Ag single atom on defective free-standing 1H-TaS2 monolayer with one missing Ta atom / rev-vdW-DF2 (remark: not checked against measurements; a trap on the path costs more to leave; leaving the opening costs more) / barrier to pass through the sheet from where it lands 0.08 eV
Pd/1H-TaS2 monolayer with one upper-face S monovacancy (one Pd atom, no substrate) / rev-vdW-DF2 (remark: not checked against measurements) / barrier to pass through the sheet from where it lands (from above) 2.51 eV / barrier to pass through the sheet from where it lands (from below) 2.35 eV
single Re adatom on a free-standing pristine 1T-ZrS2 monolayer / HSE06+rVV10 on r²SCAN+rVV10 geometries (remark: not checked against measurements) / barrier to pass through the sheet from where it lands 1.77 eV
Mn adatom on a free-standing graphene monolayer with one missing C atom / HSE06+rVV10 on r²SCAN+rVV10 geometries (remark: not checked against measurements; leaving the opening costs more) / barrier to pass through the sheet from where it lands 2.83 eV
single Fe atom on unsupported 1H-phase MoTe2 monolayer with one substitutional O at an upper-face Te site / HSE06+rVV10 on r²SCAN+rVV10 geometries (remark: not checked against measurements; a trap on the path costs more to leave; from below, a trap on the path costs more to leave; assumes that the spin changes freely) / barrier to pass through the sheet from where it lands (from above) 1.25 eV / barrier to pass through the sheet from where it lands (from below) 0.87 eV
one Ti atom on free-standing graphene with a divacancy whose 4 rim atoms are replaced by O / RPBE on r²SCAN+rVV10 geometries (remark: not checked against measurements; leaving the opening costs more) / barrier to pass through the sheet from where it lands 0.53 eV
Cr adatom on free-standing 1H-phase MoS2 monolayer with three missing S columns about a single ring / rev-vdW-DF2 on r²SCAN+rVV10 geometries (remark: not checked against measurements; assumes that the spin changes freely; leaving the opening costs more) / barrier to pass through the sheet from where it lands 0.87 eV
one Mo atom on free-standing monolayer h-BN with a four-atom hole (one N and its three neighbours) whose 6 rim atoms each carry one H / HSE06+rVV10 on r²SCAN+rVV10 geometries (remark: not checked against measurements; assumes that the spin changes freely) / barrier to pass through the sheet from where it lands 1.90 eV
single Ta adatom on a free-standing pristine 1T-ZrS2 monolayer / HSE06+rVV10 on r²SCAN+rVV10 geometries (remark: not checked against measurements) / barrier to pass through the sheet from where it lands 1.89 eV
Bi/1H-MoSe2 free-standing monolayer with a four-Se vacancy cluster made of two adjacent empty columns (one Bi atom) / HSE06+rVV10 on r²SCAN+rVV10 geometries (remark: not checked against measurements; leaving the opening costs more) / barrier to pass through the sheet from where it lands 1.32 eV
single Fe atom on unsupported 1H-phase TaS2 monolayer with one substitutional O at an upper-face S site / rev-vdW-DF2 (remark: not checked against measurements; the path crosses beside the opening; assumes that the spin changes freely) / barrier to pass through the sheet from where it lands (from above) 2.13 eV / barrier to pass through the sheet from where it lands (from below) 2.32 eV / barrier to pass through the sheet from its deepest site 2.48 eV
single Pt atom on unsupported 1H-phase TaS2 monolayer with one substitutional O at an upper-face S site / r²SCAN+rVV10 on rev-vdW-DF2 geometries (remark: not checked against measurements; noisy, as this method makes the sheet falsely magnetic) / barrier to pass through the sheet from where it lands (from above) 2.11 eV / barrier to pass through the sheet from where it lands (from below) 2.66 eV / barrier to pass through the sheet from its deepest site 2.66 eV
single Li adatom on a free-standing pristine 1T-PtSe2 monolayer / rev-vdW-DF2 on r²SCAN+rVV10 geometries (remark: not checked against measurements) / barrier to pass through the sheet from where it lands 1.72 eV
single Ni atom on freestanding pristine monolayer 1H-MoS2 / RPBE on r²SCAN+rVV10 geometries (remark: not checked against measurements) / barrier to pass through the sheet from where it lands 3.85 eV
single Rh atom on suspended monolayer h-BN with a B monovacancy, 2% biaxial tension applied / RPBE on r²SCAN+rVV10 geometries (remark: not checked against measurements; leaving the opening costs more) / barrier to pass through the sheet from where it lands 2.26 eV
Re/1H-MoS2 monolayer with one upper-face S monovacancy (one Re atom, no substrate) / HSE06+rVV10 on r²SCAN+rVV10 geometries (remark: not checked against measurements; from below, a trap on the path costs more to leave; assumes that the spin changes freely) / barrier to pass through the sheet from where it lands (from above) 3.48 eV / barrier to pass through the sheet from where it lands (from below) 0.47 eV